{"formula": "TaPb₂", "sg": "#180", "xc": "hybrid DFT (HSE06)", "density of states within about 0.2 eV of the Fermi level [states/eV per atom]": 0.398}
{"formula": "HfSeTe", "sg": "#156", "xc": "rVV10", "volume [Å³ per atom]": 28.6}
{"formula": "Mn₃Fe₃Co₂Ni₄", "sg": "#10", "xc": "DFT (r2SCAN)", "net moment [μB per atom]": 2.16}
{"formula": "Pd₅Bi", "sg": "#67", "case": "+0.75% [100] uniaxial strain", "xc": "DFT (r2SCAN)", "density of states within about 0.4 eV of the Fermi level [states/eV per atom]": 0.694, "energy relative to the unstrained cell [meV/atom]": 0.317, "uniaxial stress, positive in tension [GPa]": 0.785}
{"formula": "BeO", "sg": "#225", "xc": "DFT (r2SCAN)", "bulk modulus [GPa]": 262, "observed": "BeO (P63mc): bulk modulus = 220.1 GPa (298 K, isothermal)"}
{"formula": "MoCo2Ti", "sg": "P4/mmm", "case": "at 10 GPa", "xc": "DFT (r2SCAN)", "density [g/cm³]": 8.896, "mean distance to the nearest neighbour [Å]": 2.560, "shortest distance from Mo to another atom [Å]": 2.560}
{"formula": "MgIn₂", "sg": "#139", "case": "uniaxial strain ∥ [110]: +4.5%, transverse dimensions constant", "xc": "vdW-DF-cx", "density of states within about 0.2 eV of the Fermi level [states/eV per atom]": 0.453, "mean Fermi velocity [10⁵ m/s]": 11.03, "energy relative to the unstrained cell [meV/atom]": 7.750, "uniaxial stress, positive in tension [GPa]": 1.978}
{"formula": "Y₂PdMn₃Ga₄", "sg": "#115", "xc": "r²SCAN+rVV10", "volume [Å³ per atom]": 18.4}
{"formula": "A15 V₃Au", "sg": "#223", "xc": "AM05", "density of states within about 0.2 eV of the Fermi level [states/eV per atom]": 1.760}
{"formula": "ZrCoSi", "sg": "#62", "xc": "DFT (r2SCAN)", "volume [Å³ per atom]": 14.6}
{"formula": "Zr₄AsSe₅", "sg": "#12", "case": "biaxially strained by +2.4% in the (001) plane, cell otherwise fixed", "xc": "hybrid DFT (HSE06)", "calculated band gap [eV]": 0.00}
{"formula": "Ta₄SiC₅", "sg": "#160", "xc": "r²SCAN+rVV10", "energy of formation [eV per atom]": 0.39}
{"formula": "NbMnFe", "sg": "Imma", "case": "+1% uniaxial strain along [100]", "xc": "PET-OMat-S (machine-learned potential)", "volume [Å³ per atom]": 13.1}
{"formula": "ZrVNi2Si4", "sg": "P4mm", "xc": "DFT (r2SCAN)", "density of states within about 0.2 eV of the Fermi level [states/eV per atom]": 0.402, "spin polarisation near the Fermi level [%]": 2.52, "largest spin moment on one atom [μB]": 0.420}
{"formula": "HgMg₄SSe₄", "sg": "#160", "xc": "hybrid DFT (HSE06)", "density [g/cm³]": 4.099, "mean distance to the nearest neighbour [Å]": 2.548, "lattice constant a [Å]": 4.202, "lattice constant c [Å]": 51.33, "mean distance from the Mg site to its 4 nearest neighbours [Å]": 2.555}
{"formula": "HfRh₄Ag₂Si", "sg": "#123", "xc": "r²SCAN+SOC", "remark": "doubtful: it includes the strain energy of another functional's geometry", "energy of formation [eV per atom]": -0.41}
{"formula": "SrLi₂SiTe₄", "sg": "#113", "xc": "DFT (r2SCAN)", "volume [Å³ per atom]": 32.2}
{"formula": "Pb₂CuO₂Cl₂", "sg": "#139", "xc": "DFT (r2SCAN)", "density of states within about 0.2 eV of the Fermi level [states/eV per atom]": 0.140}
{"formula": "SrAuP", "sg": "#194", "xc": "DFT (r2SCAN)", "elastic constant C44 [GPa]": 33.57, "Poisson's ratio (Hill average)": 0.249, "longitudinal speed of sound in a polycrystal [km/s]": 4.127, "transverse speed of sound in a polycrystal [km/s]": 2.386, "elastic Debye temperature [K]": 276.6}
{"formula": "PbSiGe₆", "sg": "#82", "case": "ε_biax = -0.75% in the (110) plane", "xc": "DFT (r2SCAN)", "density of states within about 0.2 eV of the Fermi level [states/eV per atom]": 0.009, "energy relative to the unstrained cell [meV/atom]": 1.479, "mean in-plane stress, positive in tension [GPa]": -1.148}
{"formula": "Na₂ScPSe₂S₂", "sg": "#10", "xc": "PET-MAD-S 1.6 (machine-learned potential)", "lowest optical phonon at the zone centre (negative if imaginary) [cm⁻¹]": -249.1}
{"formula": "Hf₂RuPdP₂", "sg": "#115", "xc": "DFT (PBEsol)", "elastic constant C13 [GPa]": 147.1, "elastic constant C33 [GPa]": 211.1, "elastic constant C44 [GPa]": 68.49, "Poisson's ratio (Hill average)": 0.360, "longitudinal speed of sound in a polycrystal [km/s]": 4.913, "transverse speed of sound in a polycrystal [km/s]": 2.296}
{"formula": "Hf₃Ni", "sg": "#139", "xc": "DFT (PBEsol)", "density of states within about 0.2 eV of the Fermi level [states/eV per atom]": 1.150}
{"formula": "H₃GaNF₃", "sg": "#39", "case": "ε_biax = +2.25% in the (010) plane", "xc": "GLLB-SC", "remark": "doubtful", "hole mass (harmonic mean over directions) [m_e]": 6.779}